{"compound": "α-aluminum oxide", "system": "Ag at an interstitial site (Ag_i), charge 0, spin 1/2, about C3 symmetry, nucleus: O with 4 Al at 1.92 to 2.11 Å and 1 Ag at 2.27 Å, 4.03 Å from the atom with the most spin, mean of 3 alike", "method": "HSE06", "remark": "this charge is never the stable one", "¹⁷O A-tensor eigenvalue of smallest magnitude [MHz]": -3.37, "¹⁷O HFC principal value A_ii (second largest in magnitude) [MHz]": -3.89, "¹⁷O principal hyperfine coupling constant (largest in magnitude) [MHz]": -7.00, "A_iso^core(¹⁷O) [MHz]": 0.24}
{"compound": "HfO2", "space_group": "Pca21", "system": "N on O's site next to Ta on Hf's site, charge +1, spin 1/2, on the O site with 3 Hf at a mean 2.10 Å, about C1 symmetry, nucleus: O with 3 Hf at 2.03 to 2.15 Å, 2.84 Å from the atom with the most spin", "method": "HSE06", "remark": "the electron may be partly the host's own", "¹⁷O A-tensor eigenvalue of smallest magnitude [MHz]": -3.78, "¹⁷O HFC principal value A_ii (second largest in magnitude) [MHz]": -3.86, "¹⁷O principal hyperfine coupling constant (largest in magnitude) [MHz]": -13.4, "A_iso^core(¹⁷O) [MHz]": 2.40}